formula	symmetry	system	functional	remark	result
Si₂N₂O in non-crystalline form	-	one H2O molecule, at the minimum-energy site of one simulation cell, centre 2.23 Å from the closest atom of the guest-free glass, closest contact H···N = 1.69 Å	rev-vdW-DF2 on r2SCAN+rVV10 geometries	not checked against measurements; a learned potential made the glass; for the intact gas, which may also react with the glass	solution energy (from the free gas, negative if bound) -0.63 eV
extra La atom in amorphous SiOₓ with x = 1.5	-	charge +3, Fermi level at the gap centre, ⟨lowest-energy site⟩ averaged over the simulation cells	PBEsol on r2SCAN geometries	not checked against measurements; the glass is a bond-switching model; the glass settled further in some cells	solution energy (against bulk La) 2.14 eV; solution energy (against a free La atom) -2.60 eV
porous organosilicate glass (SiCOH) with two methyl groups to three Si (modelled as Si27C18O45H54)	-	one He atom, at one cell's lowest site, centred 2.72 Å from the nearest atom of the undisturbed glass, closest contact He to H 2.75 Å	PBE0-D3(BJ) on r2SCAN+rVV10 geometries	not checked against measurements; the glass is a bond-switching model	solution energy (from the free gas, negative if bound) -0.04 eV
SiO₂ glass of ordinary density modelled by the bond-switching method	-	one H2 molecule, at the minimum-energy site of one simulation cell, centre 3.09 Å from the closest atom of the guest-free glass, closest contact H···O = 2.74 Å	PBE0-D3(BJ) on r2SCAN+rVV10 geometries	not checked against measurements; the glass is a bond-switching model	solution energy (from the free gas, negative if bound) -0.17 eV
hydrogenated amorphous silicon carbon nitride (SiCN:H) with 21 at.% H (model composition Si₄₆N₃₂C₂₆H₂₈)	-	one NH3 molecule, min.-energy site, 1 cell, d(center–nearest atom) = 1.89 Å in pristine glass, min. contact d(H···H) = 1.30 Å	r2SCAN on r2SCAN+rVV10 geometries	not checked against measurements; the glass is a bond-switching model; bonds of the glass change; for the intact gas, which may also react with the glass	solution energy (from the free gas, negative if bound) -0.31 eV
Si₄₂C₁₀O₆₄ model of amorphous silicon oxycarbide containing 9 at.% carbon and no hydrogen	-	one N2 molecule, at the minimum-energy site of one simulation cell, centre 3.22 Å from the closest atom of the guest-free glass, closest contact N···O = 3.04 Å	PBE0-D3(BJ) on r2SCAN+rVV10 geometries	not checked against measurements; the glass is a bond-switching model; for the intact gas, which may also react with the glass	solution energy (from the free gas, negative if bound) -0.30 eV
Si₄₀O₄₀N₁₈C₁₀H₁₄ model of amorphous SiOCN with 11 at.% hydrogen	-	one H2O molecule, at the minimum-energy site of one simulation cell, centre 1.97 Å from the closest atom of the guest-free glass, closest contact H···O = 1.88 Å	rev-vdW-DF2 on r2SCAN+rVV10 geometries	not checked against measurements; the glass is a bond-switching model; for the intact gas, which may also react with the glass	solution energy (from the free gas, negative if bound) -0.73 eV
Mo atom inserted into amorphous In₂O₃	-	charge +6, Fermi level at the gap centre, ⟨lowest-energy site⟩ averaged over the simulation cells	PBEsol on r2SCAN geometries	not checked against measurements; a learned potential made the glass	solution energy (against bulk Mo) -7.45 eV; solution energy (against a free Mo atom) -14.56 eV
NbAl3	I4/mmm	O trapped at a vacancy of Nb, O next to 4 Al, including the vacancy's formation, O taken from H2O with release of H2, removed Nb referred to the pure element	PBEsol on rescaled r2SCAN geometries	not checked against measurements	solution energy (without zero-point energy) 1.65 eV; solution energy (with zero-point energy from r2SCAN) 1.42 eV
hydrogenated amorphous silicon carbon nitride (SiCN:H) with 39 at.% H (model composition Si₃₆N₂₂C₂₈H₅₄)	-	one NO molecule, at the minimum-energy site of one simulation cell, centre 2.76 Å from the closest atom of the guest-free glass, closest contact N···H = 2.49 Å	PBE0-D3(BJ) on r2SCAN+rVV10 geometries	not checked against measurements; the glass is a bond-switching model; the search can miss sites where the gas takes an electron or reacts	solution energy (from the free gas, negative if bound) -0.31 eV
NbN	P6̄m2, No. 187	Si incorporated on the N sublattice	RPBE on r2SCAN geometries	not checked against measurements	solution energy (against bulk Si and N2) 4.85 eV
TiSi₂	Fddd, No. 70	Cl in an interstitial position, lowest-energy site, Cl kicks out Si and occupies its site, Cl coordinated by 5 Ti and 10 Si, host Si displaced off-lattice, Cl referenced to gas-phase Cl₂	PBEsol on rescaled r2SCAN geometries	not checked against measurements	solution energy (without zero-point energy) 3.53 eV; solution energy (with zero-point energy from r2SCAN) 3.55 eV
indium interstitial in hydrogenated silicon nitride glass (SiN:H), 20 at.% hydrogen	-	charge +3, Fermi level at the gap centre, ⟨lowest-energy site⟩ averaged over the simulation cells	DFT-r2SCAN	not checked against measurements; the glass is a bond-switching model; the guest binds to a flaw of the glass in some cells	solution energy (against bulk In) 5.11 eV; solution energy (against a free In atom) 2.72 eV
IrSi	Pnma, No. 62	C at a vacancy trap on the Si sublattice, 4 Ir around C, vacancy creation plus C insertion, diamond and elemental Si reservoirs	PBEsol on rescaled r2SCAN geometries	not checked against measurements	solution energy (without zero-point energy) 4.18 eV
TaC	Fm3̄m, No. 225	H at a vacancy trap on the Ta sublattice, H adjacent to 1 C, relative to the defect-free crystal and gas-phase H₂, pure Ta as reservoir for the removed Ta	RPBE on rescaled r2SCAN geometries	not checked against measurements	solution energy (without zero-point energy) 3.80 eV; solution energy (with zero-point energy from r2SCAN) 3.92 eV
Pd	Fm-3m	S trapped at a vacancy, S next to 8 Pd, including the vacancy's formation, S taken from H2S with release of H2	RPBE on rescaled r2SCAN geometries	not checked against measurements; run without spin, though r2SCAN would give the crystal moments	solution energy (without zero-point energy) 0.51 eV; solution energy (with zero-point energy from r2SCAN) 0.41 eV
Pt	Fm-3m	interstitial Cl, most stable site, Cl next to 4 Pt, Cl taken from HCl with release of H2	DFT-r2SCAN	not checked against measurements; run without spin, though r2SCAN would give the crystal moments; the small cell strains the interstitial, raising its energy	solution energy (without zero-point energy) 6.23 eV; solution energy (with zero-point energy) 6.26 eV
TiAlN2	I41/amd	Ru on Ti's site, an ordered alloy	DFT-r2SCAN	not checked against measurements	solution energy (against bulk Ru and bulk Ti) 4.15 eV
TiAl	P4/mmm	interstitial F, most stable site, F next to 1 Al and 4 Ti, F taken from HF with release of H2	DFT-r2SCAN	not checked against measurements; run without spin, though r2SCAN would give the crystal moments	solution energy (without zero-point energy) 0.76 eV; solution energy (with zero-point energy) 0.71 eV
TiO₂ in non-crystalline form	-	one He atom, at the minimum-energy site of one simulation cell, centre 2.49 Å from the closest atom of the guest-free glass, closest contact He···O = 2.52 Å	r2SCAN+rVV10	not checked against measurements; a learned potential made the glass	solution energy (from the free gas, negative if bound) 0.08 eV; zero-point correction to the solution energy 0.05 eV
Cu atom inserted into amorphous Ni₆₀Nb₄₀	-	optimized from starting points in the largest free-volume pockets, avg. over sites	PBEsol on r2SCAN geometries	not checked against measurements; a learned potential made the glass	solution energy (against bulk Cu) 0.61 eV
WC	P6̄m2, No. 187	Ag in an interstitial position	optB86b-vdW on r2SCAN geometries	not checked against measurements; it pushes an atom of C off its site	solution energy (against bulk Ag) 13.33 eV
HfN	Fm-3m	Si on Hf's site, rich limits set by the pure elements or spontaneous vacancies, ignoring other compounds	optB86b-vdW on r2SCAN geometries	not checked against measurements	solution energy (Hf-rich, Si from bulk Si) 4.38 eV; solution energy (N-rich, Si from bulk Si) 2.72 eV
TaN	P6̄m2, No. 187	Ni incorporated on the N sublattice	PBEsol on r2SCAN geometries	not checked against measurements; may not be converged with the cell's size	solution energy (against bulk Ni and N2) 7.83 eV
an extra Mg atom in amorphous SiO2 with one OH group to six Si	-	charge +2, Fermi level at mid-gap, mean over cells' lowest sites	DFT-r2SCAN	not checked against measurements; the glass is a bond-switching model	solution energy (against bulk Mg) -1.04 eV; solution energy (against a free Mg atom) -2.75 eV
AuAl2	Fm-3m	N trapped at a vacancy of Al, N next to 4 Al, one Au atom moved from its own site to a site of Al, including the vacancy's formation, N taken from N2 gas, removed Al referred to the pure element	RPBE on rescaled r2SCAN geometries	not checked against measurements	solution energy (without zero-point energy) 1.92 eV; solution energy (with zero-point energy from r2SCAN) 1.94 eV
NiSi	Pnma, No. 62	P in an interstitial position, most stable site, P takes a site of Ni and pushes that atom out, P next to 3 Ni and 4 Si, host Ni displaced off the lattice sites, P taken from PH3 with release of H2	r2SCAN+rVV10 on rescaled r2SCAN geometries	not checked against measurements	solution energy (without zero-point energy) 2.64 eV; solution energy (with zero-point energy from r2SCAN) 2.46 eV
phosphorus-doped oxide (PSG) with 1 P per 8 Si (Si₃₂P₄O₇₄ cell)	-	one He atom, at the minimum-energy site of one simulation cell, centre 2.95 Å from the closest atom of the guest-free glass, closest contact He···O = 2.96 Å	rev-vdW-DF2 on r2SCAN+rVV10 geometries	not checked against measurements; the glass is a bond-switching model	solution energy (from the free gas, negative if bound) -0.05 eV
Zr	P6₃/mmc, No. 194	Si in an interstitial position	optB86b-vdW on r2SCAN geometries	not checked against measurements	solution energy (against bulk Si) 0.33 eV
RuAl	Pm3̄m, No. 221	S in an interstitial position, most favorable position, S surrounded by 2 Al and 4 Ru atoms, with respect to S in gaseous S₂	r2SCAN+rVV10 on rescaled r2SCAN geometries	not checked against measurements	solution energy (without zero-point energy) 2.06 eV; solution energy (with zero-point energy from r2SCAN) 2.13 eV
low-density a-SiO₂ with one extra Zn atom	-	charge +1, Fermi level at the gap centre, ⟨lowest-energy site⟩ averaged over the simulation cells	PBEsol on r2SCAN geometries	not checked against measurements; the glass is a bond-switching model	solution energy (against bulk Zn) 2.51 eV; solution energy (against a free Zn atom) 0.93 eV
OsAl	Pm3̄m, No. 221	Cl in an interstitial position, ground-state configuration, Cl adjacent to 2 Al and 4 Os, for HCl reacting to give dissolved Cl and free H₂	RPBE on rescaled r2SCAN geometries	not checked against measurements	solution energy (without zero-point energy) 7.09 eV; solution energy (with zero-point energy from r2SCAN) 7.11 eV